First-principles data

Calculations on tetragonal In₃Ga₂As₅ (space group I-4m2) with PET-OMAD-S (machine-learned potential) yield a formation energy per atom of -0.23 eV atom⁻¹.
Calculations on rhombohedral In₂Ga₃As₃Bi₂ (space group R3m) with r2SCAN yield a formation energy per atom of -0.19 eV atom⁻¹.